Au migration by the vacancy mechanism in MoC (P-6m2) (on Mo's site, paired with a vacancy of Mo) was studied in RPBE on r²SCAN geometries (remark: the same calculation in r2SCAN missed its lab check), where its Q at fixed vacancy concentration equals 2.47 eV.

Gallium-site aluminum adjacent to gallium-site zinc in β-Ga2O3 (C2/m) (charge +1, spin 1, on the Ga site with 4 O at a mean 1.84 Å and the Ga site with 6 O at a mean 2.00 Å, about C1 symmetry, nucleus: Ga with 4 O at 1.81 to 1.91 Å, 4.82 Å from the atom with the most spin) was studied in DD-PBE0 on HSE06 geometries (remark: the isotropic part lacks core polarization), where its isotropic hyperfine parameter a(⁶⁹Ga) equals -31.1 MHz and its b(⁶⁹Ga) (axial hf term, A∥ = a + 2b) equals 0.42 MHz.

the first transition state in the aqueous cleavage of the Si-Si bond of SiH(SiH3)(OH)-SiH3 (a cluster model of silicon) by HF2⁻ with NH4⁺ (3 further explicit waters, etchant at 1 mol/L, its parts already together, associative path; at this point: Si-F forms and 2 H transfers) was studied in ωB97M-V/SMD//B3LYP-D4, where its Si(central)–Si(leaving) Wiberg index equals 0.95, its intrinsic atomic orbital partial charge on the central silicon atom equals 0.73 e, its IAO atomic charge on the departing Si atom equals 0.36 e and its Wiberg bond index of the forming Si–F bond equals 0.15.

the second transition state in the aqueous cleavage of the Si-N bond of Si(NH2)(OH)2-N(SiH3)2 (a cluster model of silicon nitride) by two HF (3 further explicit waters, etchant at 1 mol/L, its parts already together, associative path; at this point: Si-F forms and H transfer) was studied in ωB97M-V/SMD//B3LYP-D4, where its Wiberg bond order between the central Si and the leaving N equals 0.63, its intrinsic atomic orbital partial charge on the central silicon atom equals 1.84 e, its IAO atomic charge on the departing N atom equals -1.34 e and its Wiberg bond index of the forming Si–F bond equals 0.20.

B on O's site in Si2ON2 (Cmc21) (with the pure elements as reservoirs) was studied in hybrid DFT (HSE06) (remark: not checked against measurements), where its E_f(q = -3, EF = E_VBM) equals 23.82 eV.

Nitrogen-site chlorine in wurtzite AlN (P6_3mc) (neutral charge state, relaxed off-site Cl configuration) was studied in PBEsol (partly with r²SCAN force constants) + T-matrix (remark: not checked against measurements; the change in the bonds probably reaches beyond the atoms calculated), where its lowest resonant phonon-scattering frequency, sharp or broad, from the scattering phase shifts equals 3.1 THz.

IrCl3* → IrCl2* + Cl* on Ir(111) already carrying 21.3 × 10¹⁴ B adatoms/cm² (simulation cell of 1.03 nm² in the surface plane) was studied in harmonic transition-state theory on rev-vdW-DF2 (remark: this method missed its lab check on clean surfaces' barriers; the surface itself rearranges; it may split as it lands; the barrier may be too high, as the path starts above the reactants' lowest state; the saddle has no imaginary mode on a rigid slab; the search may have missed a lower arrangement of the layer; may be too fast, as any rise to the separated fragments isn't counted), where its lg(k_fwd/s⁻¹) at 200 °C equals 8.0, its lg(k_fwd/s⁻¹) at 300 °C equals 8.7 and its lg(k_fwd/s⁻¹) at 400 °C equals 9.3.

the reaction Pt(CH3)2(cod)(g) + 10 N2H4(g) → Pt(s) + 10 HCN(g) + 9 H2(g) + 10 NH3(g) (cod: 1,5-cyclooctadiene) was studied in r²SCAN+rVV10//rev-vdW-DF2 (remark: this method missed its lab check, putting depositions too far uphill), where its electronic energy of reaction equals 4.33 eV, its free energy change of the reaction at 200 °C, 1 bar of each gas equals -11.14 eV, its free energy change of the reaction at 300 °C, 1 bar of each gas equals -13.74 eV and its free energy change of the reaction at 400 °C, 1 bar of each gas equals -16.36 eV.

Within hybrid DFT (HSE06), Al on Si's site near the interface of Si3N4 on the polar faces of Al0.25Ga0.75N (1.7 Å into the amorphous Si3N4 from interface 1, the metal face, (0001), of Al0.25Ga0.75N against Si3N4, at a site bonded to 4 N) (remark: one site in one model; shallow levels aren't counted) is found to have a most stable defect charge state with the Fermi energy at the valence-band maximum of Al0.25Ga0.75N of 1 e and a charge state with the lowest formation energy for EF at the CBM of Al0.25Ga0.75N of -1 e.

Mo(cyclo[CCHCHCHCHCH]) adsorbed on Si-terminated Mo3Si(110) precovered with 17.7 Si per nm² (simulation cell of 1.35 nm² in the surface plane) was studied in RPBE//rev-vdW-DF2 (remark: the same calculation in rev-vdW-DF2 missed its lab check on clean surfaces; the surface itself rearranges; the layer rearranges into a lower form than its reference; the search may have missed a lower arrangement of the layer), where its formation energy referenced to solid Mo and gas-phase CH4 and H2 equals 7.14 eV and its change in adsorbate binding energy from the clean surface (positive = weakened, negative = strengthened) equals -0.40 eV.

Within DFT (r2SCAN), Si2Zr (Cmcm) (C49 phase (c < a < b setting), (010)[100] shear, remaining stress components relaxed to zero) is found to have a relative change in shear-plane spacing at 18.6% shear strain of 4.8 %, a relative change in shear-plane spacing at 19.2% shear strain of 5.2 %, a relative change in shear-plane spacing at 19.7% shear strain of 5.2 %, a relative change in shear-plane spacing at 20.1% shear strain of 5.2 % and a relative change in shear-plane spacing at 21% shear strain of 5.3 %.

Ti on Hf's site next to interstitial H in HfO2 (Pca21) (charge +1, C1 symmetry, local vibrational mode: the 2nd highest of 3, a bend or wag of H across its bond to O) was studied in RPBE at r²SCAN's lattice, where its ν_harm equals 971 1/cm.

Tellurium-site arsenic adjacent to tellurium-site chlorine in cubic CdTe (charge state 0, Cs symmetry) was studied in PBEsol at r²SCAN's lattice (remark: the structure may be metastable in r2SCAN), where its mean Cl–Cd distance over 3 neighbors of the defect Cl atom in a 64-site cell with one k-point equals 2.776 Å.

diffusion of the pair of substitutional W and a vacancy on Si sites along the Σ5 (310)[001] symmetric tilt grain boundary in fluorite NiSi2 was studied in DFT (PBEsol) (remark: not checked against measurements; the defect's lowest form includes an antisite, and might come apart), where its ΔE_seg (reference: same defect in bulk NiSi2, negative = segregation favored) equals -0.73 eV.

Within hybrid DFT (HSE06), a tin-site vacancy in rutile O2Sn (P4_2/mnm) (total spin moment of 1 μB in the -1 charge state and 2 μB in the -2 charge state, with a metastable structure in the -1 charge state) (remark: may be a broken-symmetry spin state; one charge is never the lowest (negative U); such values missed their lab check) is found to have a structural relaxation energy of the q = -1 state from the atomic positions of the q = -2 state of 0.91 eV, a Huang–Rhys factor S for relaxation in charge state -1 from the geometry of charge state -2 of 25, an effective phonon energy ħΩ in charge state -1, along the -1/-2 configuration coordinate of 29 meV, a structural relaxation energy of the q = -2 state from the atomic positions of the q = -1 state of 1.23 eV, a Huang–Rhys factor S for relaxation in charge state -2 from the geometry of charge state -1 of 31 and an effective phonon energy ħΩ in charge state -2, along the -1/-2 configuration coordinate of 35 meV.

the reaction AlH(CH3)2* → Al(CH3)2* + H* on Al-terminated θ-CuAl2(001) precovered with 2.2 hfac per nm² (1.83 nm² cell, hfac: hexafluoroacetylacetonate) was studied in rev-vdW-DF2 (remark: this method missed its lab check on clean surfaces' barriers; the layer rearranges into a lower form than its reference; the layer has a lower arrangement that the search missed; counts from the reactant's rearranged layer; the search may have missed a lower arrangement of the layer), where its energy barrier for the surface reaction from the adsorbed initial state equals 0.56 eV and its reverse reaction barrier with respect to separately adsorbed products equals 0.35 eV.

a P-site vacancy close to the HfO2/InP(001) interface (In-terminated substrate) (2.0 Å into the InP from interface 2, the lower cation-terminated (001) face of InP against HfO2, at a site bonded to 4 In) was studied in DFT (r2SCAN) (remark: one site in one model; one charge is only metastable; the defect moves or rebonds away from this site; includes a wider rearrangement of the stack; not converged with the cell's size; the same calculation in HSE06 missed its lab check), where its thermodynamic charge transition level ε(-1/-3) referenced to the InP valence band maximum equals 1.38 eV and its thermodynamic charge transition level ε(-3/-4) referenced to the InP valence band maximum equals 1.91 eV.

An O atom (of a hydroxyl; neighbours In at 2.15 Å (which has 6 O), In at 2.17 Å (5 O), In at 2.40 Å (6 O); H at 0.994 Å; 0.99 Å from the defect) at interstitial H (charge +1; as a hydroxyl; nearest metals In at 2.6 Å, Ga at 2.6 Å, In at 2.7 Å, In at 3.1 Å and In at 3.2 Å) in amorphous In-Ga-Zn-O (In:Ga:Zn = 2:1:3) (1 eV broadening, energies calibrated against the measured ZnO peak) was studied in r²SCAN with a full core hole (remark: such values missed their lab check; a learned potential made the glass; includes a lasting rearrangement of the glass), where its O K-edge onset energy (σ = 0.25 Mb) equals 533.29 eV, its spectral centroid Ec of the oxygen K-edge absorption in the range 528 to 548 eV equals 539.59 eV, its E_peak (O K-edge XAS, peak 1 of 2) equals 534.5 eV and its energy position of oxygen K-edge XANES peak 2 of 2 equals 539.3 eV.

Within harmonic transition-state theory on RPBE//rev-vdW-DF2, the SiH3–H bond-breaking step SiH4* → SiH3* + H* on Ni-terminated δ-Ni2Si(100) (b < a < c) with 13.4 Si nm⁻² preadsorbed (simulation cell of 1.05 nm² in the surface plane) (remark: the surface itself rearranges) is found to have a log10 of the reverse rate constant in s⁻¹ at 300 °C, per site at unit coverages of -4.4 and a log10 of the reactive sticking probability at 300 °C of -9.3.

Within PBEsol ΔSCF on r²SCAN geometries, oxygen-site chlorine adjacent to zirconium-site silicon in monoclinic O2Zr (P2_1/c) (charge +1, on the O site with 3 Zr at 2.05 to 2.16 Å, atom: Si with 5 O at 1.71 to 1.86 Å and 1 Cl at 2.32 Å, part of the defect) (remark: such values missed their lab check; the frozen core may make Si's shifts 10 to 20% too large) is found to have a ΔEB(Si 2p) relative to Si_Zr (q = 0) of 0.34 eV.

a wurtzite AlN(0001) thin-film capacitor with its top and bottom W(110) electrodes shorted together (8 cation planes thick, bcc W strained to fit the film, abrupt single-domain model, polarized from bottom to top, with one N vacancy in the layer of cation plane 5 from the bottom, one per 42 Å², neutral cell, planes counted from the interface that the polarization points away from) was studied in r²SCAN+rVV10 (remark: not checked against measurements), where its layer-resolved out-of-plane cation–anion polar shift (cation layer 1) equals 0.54 Å, its layer-resolved out-of-plane cation–anion polar shift (cation layer 2) equals 0.54 Å, its layer-resolved out-of-plane cation–anion polar shift (cation layer 3) equals 0.54 Å, its layer-resolved out-of-plane cation–anion polar shift (cation layer 4) equals 0.54 Å, its layer-resolved out-of-plane cation–anion polar shift (cation layer 6) equals 0.65 Å and its layer-resolved out-of-plane cation–anion polar shift (cation layer 7) equals 0.65 Å.

Within PBEsol (partly with r²SCAN force constants) + T-matrix and Boltzmann transport, germanium-site tungsten in rutile GeO2 (P4_2/mnm) (q = +1, 1 unpaired spin, defect density 1e20 cm⁻³, without phonon-carrier scattering) (remark: the same calculation in r2SCAN missed its lab check on dopants that give free carriers; leaves out scattering by the defect's spin or reorientation) is found to have an average mass-only phonon-defect scattering rate at 1.5 THz of 0.58 ns⁻¹, an average mass-only phonon-defect scattering rate at 2 THz of 2.4 ns⁻¹, an average mass-only phonon-defect scattering rate at 3 THz of 37 ns⁻¹, an average mass-only phonon-defect scattering rate at 4 THz of 120 ns⁻¹, an average mass-only phonon-defect scattering rate at 6 THz of 43 ns⁻¹ and an average mass-only phonon-defect scattering rate at 8 THz of 28 ns⁻¹.

Interstitial ruthenium in zinc-blende GaP (at the lowest point of the migration energy curve) was studied in hybrid DFT (HSE06) (remark: not checked against measurements), where its principal value of the isotropic elastic dipole tensor, P, for q = 0 (positive = expansive) equals 4.5 eV.

Silicon-site boron adjacent to silicon-site hafnium in beta-N4Si3 (charge -1, atom: B with 4 N at 1.52 to 1.77 Å, part of the defect) was studied in r²SCAN ΔSCF (remark: such values missed their lab check, which had only other elements), where its ΔEB(B 1s) relative to B_Si (q = -1) equals -0.02 eV, its initial-state term of ΔEB(B 1s) (reference: B on the Si site, defect charge -1) equals 0.00 eV and its final-state relaxation contribution to the B 1s BE shift (reference: B on the Si sublattice at charge -1) equals -0.02 eV.

Within RPBE//rev-vdW-DF2, NH3* → NH2* + H* on acac-precovered Mo(321) (1.8 acac/nm²) (1.67 nm² cell, acac: acetylacetonate) (remark: the layer has a lower arrangement that the search missed; the clean surface's cell may differ in width) is found to have a coverage-induced shift of the transition-state energy from its clean-surface value, both relative to the gas phase of 0.18 eV.

Randomly placed Ti atoms on Ni sites in NiSi (Pnma) (Ni-site fraction 6%, overall site fraction 3.1/100, no phonons, direction-averaged) was studied in r²SCAN + Kubo-Greenwood on PBEsol geometries, where its ρ0 equals 109 μΩ-cm and its ρ_res/c (c = defect concentration) equals 35 μΩ cm per % of sites.

gaseous SiF3Br (name: bromotrifluorosilane) was studied in binary-encounter-Bethe (BEB) theory on Hartree-Fock orbitals with an ωB97M-V threshold (remark: this method missed its lab check; its ionization threshold is unsure), where its maximum total electron ionization cross section σ_max equals 8.12 Å².

Tantalum-site scandium in N3Ta4 (I4/mmm) (defect rock-salt structure with ordered vacancies, lowest of the crystallographically distinct sites) was studied in DFT (r2SCAN), where its Sc Bader charge equals 1.66 e, its magnetic moment on the Sc atom equals 0 Bohr magnetons, its relaxation volume ΔV_rel equals 1.2 Å^3 and its d_min(Sc-N) equals 2.19 Å.

An In atom (bonded to 6 O; 3.31 Å from the defect) at interstitial H (charge -1; as H on metal; nearest metals Ga at 1.7 Å, In at 1.9 Å, Ga at 3.0 Å, Ga at 3.3 Å and In at 3.3 Å) in amorphous In-Ga-O with In:Ga = 1:2 was studied in DFT (r2SCAN) (remark: such values missed their lab check, which had only other elements; a learned potential made the glass; usually not the lowest form at this charge), where its ¹¹⁵In NMR quadrupolar coupling parameter C_Q equals -300 MHz and its quadrupolar asymmetry equals 0.29.

Within DFT (r2SCAN), an O atom (bonded to 2 In and 2 Ga; 2.62 Å from the defect) at interstitial H (charge -1; as H on metal; nearest metals Zn at 1.6 Å, In at 1.9 Å, Ga at 2.8 Å, In at 2.9 Å and Ga at 3.0 Å) in amorphous In-Ga-Zn-O (In:Ga:Zn = 4:1:1) (remark: such values missed their lab check; a learned potential made the glass; usually not the lowest form at this charge; includes a lasting rearrangement of the glass; the sign means little, as η is near 1) is found to have a nuclear quadrupole coupling constant C_Q of ¹⁷O of -3.72 MHz and a quadrupolar asymmetry of 0.91.

Within DFT (PBEsol), a single H adatom on Pd(100) is found to have a nearest-neighbor Pd distance at the saddle point of the minimum-barrier hop of 1.71 Å, a zTS − z_top(clean) for the lowest-barrier hop of 0.91 Å, a Bader charge at the saddle point of the lowest-barrier hop of -0.05 e and a magnitude of the adatom's Hirshfeld spin moment at the transition state of the lowest-barrier hop of 0.00 Bohr magnetons.

the reaction RuF5* + AlCl2* → RuF4* + AlCl2F* on the Al/Ru-terminated RuAl(110) surface was studied in harmonic transition-state theory on optB88-vdW//rev-vdW-DF2 (remark: the same calculation in rev-vdW-DF2 missed its lab check on barriers), where its log10 k_fwd (s⁻¹ per site, unit coverages) at 200 °C equals 7.6, its log10 k_fwd (s⁻¹ per site, unit coverages) at 300 °C equals 8.3, its log10 k_fwd (s⁻¹ per site, unit coverages) at 400 °C equals 8.9 and its log10 of the reverse rate constant in s⁻¹ at 300 °C, per site at unit coverages equals -6.6.